r2SCAN gives the (001) facet of CaGeO3 (calcium metagermanate) (space group C2/c) (film 10.7 angstroms in thickness) an ionisation energy of 6.0 eV.
HSE06 predicts that the (110) surface of Lu2Zr2O7 (space group C2/m) (5.4 Å film) has an ionisation energy of 7.5 eV.
PBEsol predicts that the (110) facet of Ba4PbAt4 (space group C2/m) (film 9.6 angstroms in thickness) has an ionisation energy of 3.0 eV.
r2SCAN gives a (101) film of LaOBr (about 14 Å thick, with Y for the outermost La) an ionisation energy of 5.0 eV.
PBEsol gives the (11-20) facet of YScCS (space group R3m) (film 7.1 angstroms in thickness) an ionisation energy of 3.5 eV.
LDA predicts that the (001) surface of SrPo (space group Fm-3m) (16.9 Å film) has an ionisation energy of 4.9 eV.
r2SCAN+D3(BJ) predicts that an ultrathin sheet of WMoS3Te (space group Cm) (2 monolayers) (remark: doubtful) has an ionisation energy of 6.0 eV.
r2SCAN predicts that the (11-20) surface of Sr2P (space group R-3m) (8.8 Å film) has an ionisation energy of 2.5 eV.
HSE06 predicts that the (11-20) surface of Mg2Cd2S3Te (space group R3m) (8.4 Å film) has an ionisation energy of 6.2 eV.
r2SCAN gives the (010) facet of Ge6SiC (space group Cm) (film 3.8 angstroms in thickness) an ionisation energy of 5.1 eV.
HSEsol gives the (11-20) facet of AgAlSe2 (silver aluminum diselenide) (space group P3m1) (film 7.4 angstroms in thickness) an ionisation energy of 6.5 eV.
HSE06+D3 gives an ultrathin sheet of Hf4SnS10 (space group C2/m) (2 monolayers) an ionisation energy of 7.1 eV.
rVV10 gives an ultrathin sheet of GaBNP (space group C2/m) (3 monolayers) an ionisation energy of 5.5 eV.
HSE12 predicts that the (010) facet of LuH2O2Cl (space group P21/m) (film 5.2 angstroms in thickness) has an ionisation energy of 8.6 eV.
PBEsol predicts that the (11-20) facet of Na2Li2CaBi2 (space group R-3m) (film 9.9 angstroms in thickness) has an ionisation energy of 3.6 eV.
TASK gives an ultrathin sheet of MgPbBr4 (space group P2/m) (2 monolayers) an ionisation energy of 7.1 eV.